Simulation summary

H$_{3}$PO$_{4}$-induced splitting of Si(OH)$_{2}$F-OSi(OH)$_{3}$ (SiO$_{2}$ model cluster) at its Si–O bond under aqueous conditions, no extra explicit waters, [etchant] = 1 mol/L, by an associative mechanism / ωB97M-V/SMD//B3LYP-D4 (remark: this method missed its lab check) / ΔG$_{RC}$ relative to isolated reactants (T = 25 °C) 1.6 kJ mol⁻¹ / Gibbs free energy change at 25 °C from the separated reactants to transition state 1 (Si-O bond-forming step) 27.2 kJ mol⁻¹ / relative Gibbs energy of intermediate 1 (adduct, 25 °C, separated reactants = 0) 20.7 kJ mol⁻¹ / G$_{rel}$ of the 2nd TS (H transfer, 25 °C, reference: reactants at infinite separation) 61.0 kJ mol⁻¹ / Gibbs free energy change from the separated reactants to the second intermediate, an adduct, at 25 °C 51.4 kJ mol⁻¹ / G$_{rel}$ of the 3rd TS (Si-O bond-breaking step, T = 25 °C, zero at isolated reactants) 53.6 kJ mol⁻¹